DFT results

pre-reaction complex of the gas-phase ligand exchange YCl3 + Zn(C2H5)2 → Y(C2H5)Cl2 + Zn(C2H5)Cl, singlet / ωB97X-D3(BJ) / Y-Cl distance (bond that the reaction breaks) 2.49 Å / Y-Cl Mayer bond order (bond that the reaction breaks) 0.84 / Zn-C distance (bond that the reaction breaks) 2.11 Å / Zn-C Mayer bond order (bond that the reaction breaks) 0.65 / Y-C distance (bond that the reaction forms) 2.42 Å / Y-C Mayer bond order (bond that the reaction forms) 0.42